DFT results

cubic VW in Fd-3m, (111) biaxial strain, ε = +1.5% by PBEsol → density of electronic states g(E) within roughly 0.2 eV on either side of the Fermi level 0.871 states/eV per atom, avg. Fermi velocity vF 5.242 10⁵ m/s, energy relative to the unstrained structure 6.630 meV/atom, mean in-plane normal stress in the tension-positive convention 4.989 GPa
tetragonal TiCoAuGa in I-4m2, 4 GPa by PBEsol+SOC → density of electronic states g(E) within roughly 0.2 eV on either side of the Fermi level 0.403 states/eV per atom, largest on-site spin moment 0.963 Bohr magnetons, maximum absolute site-resolved orbital moment m_orb 0.027 Bohr magnetons
tetragonal CaHf2Ir2 in I4/mmm by HSE06 → density of electronic states g(E) within roughly 0.2 eV on either side of the Fermi level 0.494 states/eV per atom, Voigt–Reuss–Hill shear modulus 34.27 GPa, Hill Young's modulus EH 94.49 GPa, c11 158.1 GPa, c12 127.4 GPa, c13 97.10 GPa
Ag4Cu in I4/mmm by LDA → density of electronic states g(E) within roughly 0.2 eV on either side of the Fermi level 0.275 states/eV per atom
GdPt5Al2 in I4/mmm by LDA → density of electronic states g(E) within roughly 0.2 eV on either side of the Fermi level 0.231 states/eV per atom, degree of spin polarisation around EF -4.22 %, largest on-site spin moment 6.924 Bohr magnetons
C49 HfSi2 in Cmcm, (010) biaxial strain, ε = +1.5% by r²SCAN+rVV10+SOC → density of electronic states g(E) within roughly 0.2 eV on either side of the Fermi level 0.229 states/eV per atom, energy relative to the unstrained structure 6.902 meV/atom, mean in-plane normal stress in the tension-positive convention 4.566 GPa
hexagonal Ni3N by BEEF-vdW → density of electronic states g(E) within roughly 0.2 eV on either side of the Fermi level 0.650 states/eV per atom
tetragonal CaLaSe2 in P4/mmm by LDA → density of electronic states g(E) within roughly 0.2 eV on either side of the Fermi level 0.324 states/eV per atom, avg. Fermi velocity vF 7.217 10⁵ m/s, Voigt–Reuss–Hill shear modulus 38.40 GPa, Hill Young's modulus EH 97.46 GPa, c11 120.0 GPa, c12 74.20 GPa
tetragonal WAg2Cu in P4/mmm by PBEsol (remark: doubtful) → density of electronic states g(E) within roughly 0.2 eV on either side of the Fermi level 0.585 states/eV per atom, avg. Fermi velocity vF 4.439 10⁵ m/s, directionally averaged bare plasma frequency 5.976 eV, bare in-plane plasma frequency ωp,ab 6.644 eV
rhombohedral Ti2InN in R-3m by r2SCAN → density of electronic states g(E) within roughly 0.2 eV on either side of the Fermi level 0.586 states/eV per atom, avg. Fermi velocity vF 2.633 10⁵ m/s, directionally averaged bare plasma frequency 3.353 eV, bare in-plane plasma frequency ωp,ab 3.225 eV, c-axis Drude plasma frequency 3.595 eV, ρ × λ parallel to the c axis 13.91 10⁻¹⁶ Ω m²
orthorhombic ordered Ba2Zn0.5Cd0.5 in Cmmm by r²SCAN+SOC → density of electronic states g(E) within roughly 0.2 eV on either side of the Fermi level 1.024 states/eV per atom
Ta2Nb2Pt in Cm, +3.6% uniaxial strain along [010] by r2SCAN → density of electronic states g(E) within roughly 0.2 eV on either side of the Fermi level 0.762 states/eV per atom, energy relative to the unstrained structure 11.07 meV/atom, σ (uniaxial, tension positive) 5.485 GPa
zinc-blende CoN, uniaxially strained by -1.5% along [110] by PBEsol → density of electronic states g(E) within roughly 0.2 eV on either side of the Fermi level 0.705 states/eV per atom, avg. Fermi velocity vF 5.032 10⁵ m/s, energy relative to the unstrained structure 1.080 meV/atom, σ (uniaxial, tension positive) -2.514 GPa
orthorhombic CuPtAl2 in Cmmm, in the IrPtAl2 lattice by HSEsol → density of electronic states g(E) within roughly 0.2 eV on either side of the Fermi level 0.224 states/eV per atom, avg. Fermi velocity vF 9.621 10⁵ m/s
rhombohedral Nb2Mo3 in R-3m by HSE06 → density of electronic states g(E) within roughly 0.2 eV on either side of the Fermi level 0.434 states/eV per atom
tetragonal Au4SnSb in P4/mmm by r²SCAN+SOC → density of electronic states g(E) within roughly 0.2 eV on either side of the Fermi level 0.296 states/eV per atom
orthorhombic ordered NbW0.5Mo0.5 in Pmmm by HSE06 → density of electronic states g(E) within roughly 0.2 eV on either side of the Fermi level 0.548 states/eV per atom, avg. Fermi velocity vF 8.275 10⁵ m/s
Cu7Al in Fm-3m by LDA → density of electronic states g(E) within roughly 0.2 eV on either side of the Fermi level 0.264 states/eV per atom
tetragonal WRu3Si2 in P4/mmm by LDA → density of electronic states g(E) within roughly 0.2 eV on either side of the Fermi level 0.383 states/eV per atom
monoclinic Ga3AlN2As2 in Cm by r²SCAN+D3(BJ)+SOC → density of electronic states g(E) within roughly 0.2 eV on either side of the Fermi level 0.037 states/eV per atom
B19 VPt in Pmma, uniaxially strained by +1.5% along [001] by rVV10 → density of electronic states g(E) within roughly 0.2 eV on either side of the Fermi level 1.088 states/eV per atom, avg. Fermi velocity vF 2.961 10⁵ m/s, energy relative to the unstrained structure 2.795 meV/atom, σ (uniaxial, tension positive) 4.402 GPa
orthorhombic TaMoN2 in Pmma by PBEsol → density of electronic states g(E) within roughly 0.2 eV on either side of the Fermi level 0.440 states/eV per atom, Voigt–Reuss–Hill shear modulus 201.4 GPa, Hill Young's modulus EH 510.3 GPa, Hill-averaged Poisson ratio 0.267, aggregate compressional wave velocity VP 7.143 km/s, transverse sound velocity vt of the polycrystalline aggregate 4.028 km/s
trigonal NbWSSe3 in P3m1 by rVV10 → density of electronic states g(E) within roughly 0.2 eV on either side of the Fermi level 0.565 states/eV per atom, Voigt–Reuss–Hill shear modulus 27.32 GPa, Hill Young's modulus EH 69.45 GPa, c11 160.7 GPa, c12 44.31 GPa, c13 13.11 GPa
tetragonal ordered In0.5Al0.5Au in P4/mmm by optB86b-vdW → density of electronic states g(E) within roughly 0.2 eV on either side of the Fermi level 0.376 states/eV per atom, avg. Fermi velocity vF 10.43 10⁵ m/s
NiAgCu2 in P4mm by optB86b-vdW → density of electronic states g(E) within roughly 0.2 eV on either side of the Fermi level 0.536 states/eV per atom, avg. Fermi velocity vF 5.045 10⁵ m/s
tetragonal CaFe2Si2N in I4/mmm by PBEsol → density of electronic states g(E) within roughly 0.2 eV on either side of the Fermi level 0.422 states/eV per atom, degree of spin polarisation around EF -15.92 %, largest on-site spin moment 1.473 Bohr magnetons
rhombohedral ordered Si0.5Ge0.125Sn0.375 in R3m by TM → density of electronic states g(E) within roughly 0.2 eV on either side of the Fermi level 0.186 states/eV per atom
NbRuIrCo in Pmmm by LAK → density of electronic states g(E) within roughly 0.2 eV on either side of the Fermi level 0.749 states/eV per atom, avg. Fermi velocity vF 4.237 10⁵ m/s
SnSTe in P63mc by r²SCAN+rVV10 → density of electronic states g(E) within roughly 0.2 eV on either side of the Fermi level 0.201 states/eV per atom
hexagonal Lu2CS in P6_3/mmc by vdW-DF-cx → density of electronic states g(E) within roughly 0.2 eV on either side of the Fermi level 0.076 states/eV per atom
cubic Ba3MgO in Pm-3m by LDA → density of electronic states g(E) within roughly 0.2 eV on either side of the Fermi level 1.038 states/eV per atom, Voigt–Reuss–Hill shear modulus 13.56 GPa, Hill Young's modulus EH 36.24 GPa, c11 47.46 GPa, c12 31.50 GPa, c44 19.35 GPa
tetragonal La3AuCu2 in P4/mmm, in the La3AuZn2 lattice by vdW-DF2 (remark: doubtful) → density of electronic states g(E) within roughly 0.2 eV on either side of the Fermi level 1.034 states/eV per atom